Ba3Ca3SeS5 (Cm) by r²SCAN-L -> mixing enthalpy with respect to R3̄m BaCaS₂ and R3̄m BaCaSe₂ 4.286 meV/atom